Calculated properties

methylated a-SiO$_{2}$ (SiOCH model) with 2.8 Si-CH$_{3}$ and 1.4 OH per nm², reaction O-H* + Cu(dmap)2 → O-Cu(dmap)* + Hdmap (Cu(dmap)2 = bis(1-dimethylamino-2-propoxo)copper), 1.45 nm² cell, gas at 10 Pa
functional: transition-state theory on rev-vdW-DF2//r2SCAN+rVV10
remark: not checked against measurements; one patch of a glass that a learned potential made; the slab may have a lower form
Arrhenius activation energy of desorption of the gaseous product (250 °C): 0.82 eV
log10 of the rate constant of desorption of the gaseous product in s⁻¹ (250 °C): 11.4

OH-terminated amorphous HfO$_{2}$ (6.7 OH nm⁻²), reaction C3H4F3S* + H* → CF3C2H4SH at a full inhibitor layer of CF3C2H4SH (bound by CF3C2H4SH + OH* → C3H4SF3* + H2O; 3.3 per nm²), 1.19 nm² cell
functional: transition-state theory on HSE06-D3(BJ)//r2SCAN+rVV10
remark: r2SCAN+rVV10 missed its lab check on layers' densities and losses; one patch of a glass that a learned potential made
Arrhenius activation energy of desorption of the gaseous product (250 °C): 1.41 eV
log10 of the rate constant of desorption of the gaseous product in s⁻¹ (250 °C): 4.8

amorphous WO$_{3}$ with 4.1 OH/nm² (model of the native oxide on W), reaction C5H13O3Si* + H* → C5H14O3Si at a full inhibitor layer of trimethoxy(propyl)silane (bound by Si(nPr)(OMe)3 + H* → SiC5H13O2* + CH4O; 2.0 per nm²), 1.46 nm² cell
functional: transition-state theory on optB88-vdW//r2SCAN+rVV10
remark: r2SCAN+rVV10 missed its lab check on layers' densities and losses; one patch of a glass that a learned potential made; other bonds change too; the reference surface relaxed to a lower form
Arrhenius activation energy of desorption of the gaseous product (250 °C): 1.91 eV
log10 of the rate constant of desorption of the gaseous product in s⁻¹ (250 °C): 2.0

OH-terminated amorphous Al$_{2}$O$_{3}$ (7.2 OH nm⁻²), reaction O-H* + SiMe3(NMe2) → O-SiMe3* + HNMe2 (SiMe3(NMe2) = (dimethylamino)trimethylsilane), 1.11 nm² cell, gas at 10 Pa
functional: transition-state theory on ωB97M-V//r2SCAN+rVV10
remark: not checked against measurements; one patch of a glass that a learned potential made; the slab has a lower form
Arrhenius activation energy of desorption of the gaseous product (250 °C): 0.69 eV
log10 of the rate constant of desorption of the gaseous product in s⁻¹ (250 °C): 10.6